At the r2SCAN level, LiTiPtGa (P4/nmm) shows a ρ_calc of 8.85 g/cm^3, a ΔE vs. competing phases of 302 meV/atom, a cohesive energy (E_coh) of 4.26 eV atom⁻¹ and a density of states at the Fermi level of 0.31 per eV per atom. According to r2SCAN, SrPtSn2Sb (I4mm) has a ρ_calc of 8.00 g/cm^3, a ΔE vs. competing phases of 64 meV/atom, a cohesive energy (E_coh) of 3.98 eV atom⁻¹ and a density of states at the Fermi level of 0.19 per eV per atom. At the r2SCAN+U level, FeO₆Sr₂Tc (I4/m, #87) shows a ρ_calc of 5.82 g/cm^3 and a density of states at the Fermi level of 0.30 per eV per atom. At the r2SCAN+U level, Br₄CuMn (P2/m, #10) shows a ρ_calc of 4.55 g/cm^3, a ΔE vs. competing phases of 58 meV/atom and a density of states at the Fermi level of 0.36 per eV per atom. At the r2SCAN+rVV10 level, As₄CsFe₄Sr (P4/mmm, #123) shows a ρ_calc of 5.72 g/cm^3, a ΔE vs. competing phases of 8 meV/atom, a cohesive energy (E_coh) of 3.97 eV atom⁻¹ and a density of states at the Fermi level of 0.56 per eV per atom. In the lab, AlN3SiSr (orthorhombic, Cmc21) shows a density of 4.145 g/cm³ (calculated from X-ray cell). At the PBE level, AlN₃SiSr (Cc, #9) shows a ρ_calc of 4.09 g/cm^3, a ΔE vs. competing phases of 6 meV/atom and a cohesive energy (E_coh) of 5.46 eV atom⁻¹. At the r2SCAN+U level, CsCo2O4 (I-4) shows a ρ_calc of 3.87 g/cm^3 and a ΔE vs. competing phases of 136 meV/atom. At the PBEsol level, spinel LiO₄Ti₂ shows a ρ_calc of 3.80 g/cm^3 and a density of states at the Fermi level of 0.42 per eV per atom. According to PBE, Ag₂MgSr (Fm3̄m, #225) has a ρ_calc of 5.46 g/cm^3, a ΔE vs. competing phases of 94 meV/atom, a cohesive energy (E_coh) of 2.24 eV atom⁻¹ and a density of states at the Fermi level of 0.47 per eV per atom. According to r2SCAN+U, O₁₀V₉ (P1̄, #2) has a ρ_calc of 5.24 g/cm^3. At the r2SCAN level, Mg4Pd3Bi (P4/mmm) shows a ρ_calc of 7.24 g/cm^3, a cohesive energy (E_coh) of 3.22 eV atom⁻¹ and a density of states at the Fermi level of 0.27 per eV per atom. Measurements on HgSe (F-43m) find a cohesive energy of 1.82 eV per atom (298 K). Measurements on HgSe (tiemannite, F-43m) find a density of 8.239 g/cm³ (calculated from X-ray cell). At the r2SCAN level, mercury(II) selenide (P4, #75) shows a ρ_calc of 5.35 g/cm^3, a ΔE vs. competing phases of 86 meV/atom and a cohesive energy (E_coh) of 1.67 eV atom⁻¹. In experiments on ZrS3 (P21/m), the density is 3.66 g/cm³ (monoclinic, 298 K). According to r2SCAN+rVV10, zirconium trisulphide (P2₁/m, #11) has a ρ_calc of 3.72 g/cm^3, a ΔE vs. competing phases of -92 meV/atom and a cohesive energy (E_coh) of 5.24 eV atom⁻¹. At the r2SCAN+rVV10 level, As₂Mn₂Te₃Zn₄ (I4̄m2, #119) shows a ρ_calc of 5.62 g/cm^3, a ΔE vs. competing phases of 27 meV/atom and a cohesive energy (E_coh) of 2.91 eV atom⁻¹. At the r2SCAN level, Ba₂Fe₄O₉Sr₂ (P4/mmm, #123) shows a ρ_calc of 5.69 g/cm^3 and a cohesive energy (E_coh) of 5.33 eV atom⁻¹. According to PBE, La5As2Te (I4/mcm) has a ρ_calc of 6.76 g/cm^3, a cohesive energy (E_coh) of 4.81 eV atom⁻¹ and a density of states at the Fermi level of 1.24 per eV per atom. At the r2SCAN level, PaAs2 (P4/nmm) shows a ρ_calc of 9.65 g/cm^3, a ΔE vs. competing phases of -143 meV/atom, a cohesive energy (E_coh) of 5.10 eV atom⁻¹ and a density of states at the Fermi level of 0.61 per eV per atom. At the r2SCAN+rVV10 level, Na2BaSe2 (P-3m1) shows a ρ_calc of 3.81 g/cm^3, a ΔE vs. competing phases of 6 meV/atom and a cohesive energy (E_coh) of 3.68 eV atom⁻¹. According to r2SCAN+U, BCo₃O₅ (P2/m, #10) has a ρ_calc of 5.26 g/cm^3 and a ΔE vs. competing phases of 44 meV/atom. According to r2SCAN, SbTeTh₂ (Fm3̄m, #225) has a ρ_calc of 10.28 g/cm^3, a ΔE vs. competing phases of 52 meV/atom, a cohesive energy (E_coh) of 5.29 eV atom⁻¹ and a density of states at the Fermi level of 0.62 per eV per atom. At the r2SCAN level, B₂LaRe₂ (Fddd, #70) shows a ρ_calc of 11.21 g/cm^3, a ΔE vs. competing phases of 121 meV/atom, a cohesive energy (E_coh) of 6.52 eV atom⁻¹ and a density of states at the Fermi level of 0.65 per eV per atom. At the r2SCAN level, La₃MnN₅ (I4/mcm, #140) shows a ρ_calc of 6.81 g/cm^3, a ΔE vs. competing phases of -5 meV/atom, a cohesive energy (E_coh) of 5.57 eV atom⁻¹ and a density of states at the Fermi level of 0.36 per eV per atom. According to r2SCAN, B₂LaMn₂ (I4/mmm, #139) has a ρ_calc of 6.17 g/cm^3, a cohesive energy (E_coh) of 4.83 eV atom⁻¹ and a density of states at the Fermi level of 0.42 per eV per atom. At the r2SCAN+rVV10 level, AlRbSe₂ (I4̄2d, #122) shows a ρ_calc of 3.82 g/cm^3, a ΔE vs. competing phases of 64 meV/atom and a cohesive energy (E_coh) of 3.79 eV atom⁻¹. At the r2SCAN level, CaCdGe (P6̄2m, #189) shows a ρ_calc of 5.43 g/cm^3, a ΔE vs. competing phases of -62 meV/atom, a cohesive energy (E_coh) of 2.92 eV atom⁻¹ and a density of states at the Fermi level of 0.04 per eV per atom. At the r2SCAN level, Mn₄O₃ (P4̄2m, #111) shows a ρ_calc of 4.94 g/cm^3 and a cohesive energy (E_coh) of 4.65 eV atom⁻¹. According to PBE, AsBV₂ (R3̄m, #166) has a ρ_calc of 6.17 g/cm^3, a ΔE vs. competing phases of 328 meV/atom, a cohesive energy (E_coh) of 5.35 eV atom⁻¹ and a density of states at the Fermi level of 0.86 per eV per atom. At the r2SCAN level, AgCoF₅ (C2/c, #15) shows a ρ_calc of 4.60 g/cm^3 and a cohesive energy (E_coh) of 3.52 eV atom⁻¹. At the r2SCAN+U level, Cr₄H₃O₈ (Pm, #6) shows a ρ_calc of 4.60 g/cm^3 and a density of states at the Fermi level of 0.067 per eV per atom. At the PBE level, BaZn (Cmcm, #63) shows a ρ_calc of 4.73 g/cm^3, a ΔE vs. competing phases of -3 meV/atom, a cohesive energy (E_coh) of 1.67 eV atom⁻¹ and a density of states at the Fermi level of 0.86 per eV per atom. At the PBE level, Cs₂P₂Si (Ibam, #72) shows a ρ_calc of 3.44 g/cm^3 and a cohesive energy (E_coh) of 3.10 eV atom⁻¹. According to r2SCAN, Cs₂F₁₁PaTh (Cm, #8) (non-spin-polarized) has a ρ_calc of 4.92 g/cm^3 and a cohesive energy (E_coh) of 5.48 eV atom⁻¹.